First-principles data

Crystal; Case; Method; Remark; Segregation energy from the film's middle (negative if favorable) [eV per Zr]
vacuum-separated HfO₂ (001) slab containing 6 cation layers and constructed from the monoclinic structure (space group P21/c); unpassivated slab, 2×1 in-plane supercell, 1 Zr in place of Hf per 53 Å², dopants in the second cation plane; LDA on r2SCAN+rVV10 geometries; the same calculation in r2SCAN+rVV10 missed its lab check; -0.024